Within r2SCAN+rVV10, KBS2 in C2/m is found to have a net magnetization of 0.00 μ_B/atom.

Within DFT-PBE, CsAgCl3 in I4/mmm is found to have a net magnetization of 0.00 μ_B/atom.

LiBaFeSe3 in C2/m was studied in DFT-HSE06, where its net magnetization equals 0.00 μ_B/atom.

Li$_{3}$CrN$_{2}$ in No. 72 was studied in DFT-r2SCAN, where its net magnetization equals 0.00 μ_B/atom.

Within DFT-r2SCAN, Fe5B in Cmcm is found to have a net magnetization of 2.06 μ_B/atom.

Within DFT-r2SCAN, Na$_{2}$ZnF$_{4}$ in No. 55 is found to have a net magnetization of 0.00 μ_B/atom.

TmInO$_{3}$ in No. 155 was studied in DFT-r2SCAN (remark: 4f moments left out), where its net magnetization equals 0.00 μ_B/atom.

Li$_{2}$FeO$_{3}$ in No. 9 was studied in PBE+U, where its net magnetization equals 0.00 μ_B/atom.

Within r2SCAN+rVV10, LaOs$_{2}$Be$_{2}$ in No. 139 is found to have a net magnetization of 0.00 μ_B/atom.

TaZnAl in No. 74 was studied in DFT-r2SCAN, where its net magnetization equals 0.00 μ_B/atom.

Within r2SCAN+U+rVV10, FeIrCl$_{6}$ in No. 162 is found to have a net magnetization of 0.00 μ_B/atom.

Within r2SCAN+rVV10, MnPdAs in No. 216 is found to have a net magnetization of 1.39 μ_B/atom.

Tl2SnSb2Te6 in P-3 was studied in r2SCAN+rVV10, where its net magnetization equals 0.00 μ_B/atom.

Cs$_{3}$LaCl$_{6}$ in No. 167 was studied in DFT-HSE06, where its net magnetization equals 0.00 μ_B/atom.

GaMoO3 in R32 was studied in r2SCAN+U+rVV10, where its net magnetization equals 0.00 μ_B/atom.

Within DFT-PBE, PdSbTe in No. 198 is found to have a net magnetization of 0.00 μ_B/atom.

Within r2SCAN+D4, platinum disulfide (PtS$_{2}$) in No. 12 is found to have a net magnetization of 0.00 μ_B/atom.

LiCoMnO$_{4}$ in No. 74 was studied in DFT-r2SCAN, where its net magnetization equals 0.00 μ_B/atom.

Ra$_{2}$LaBiO$_{6}$ in No. 148 was studied in DFT-PBEsol, where its net magnetization equals 0.00 μ_B/atom.

K$_{3}$Sc(PO$_{4}$)$_{2}$ in No. 147 was studied in r2SCAN+rVV10, where its net magnetization equals 0.00 μ_B/atom.

RbNaFe$_{2}$O$_{4}$ in No. 40 was studied in DFT-PBE, where its net magnetization equals 0.00 μ_B/atom.

Within PBE0, K2ZnF4 in I4/mmm is found to have a net magnetization of 0.00 μ_B/atom.

Within r2SCAN+rVV10, KScSe$_{2}$ in No. 166 is found to have a net magnetization of 0.00 μ_B/atom.

RbSbSiO$_{5}$ in No. 71 was studied in DFT-r2SCAN, where its net magnetization equals 0.00 μ_B/atom.